{"formula": "amorphous InGaZnO4 of low density (5.53 g/cm³)", "case": "In atom (neighbours O at 2.10, 2.13, 2.14 and 2.19 Å; H at 1.83 Å; nearest metal Zn at 2.99 Å; 1.83 Å from the defect) at an O vacancy holding two H (charge +2; as one H on metal and a hydroxyl; the missing O was bonded to 2 In and 2 Zn; nearest metals In at 1.9 Å, In at 2.1 Å, Zn at 2.4 Å, Zn at 3.1 Å and Ga at 3.6 Å)", "xc": "r²SCAN", "remark": "such values missed their lab check, which had only other elements; a learned potential made the glass", "¹¹⁵In quadrupolar coupling constant C_Q [MHz]": 106, "asymmetry parameter of the nuclear quadrupole interaction": 0.82}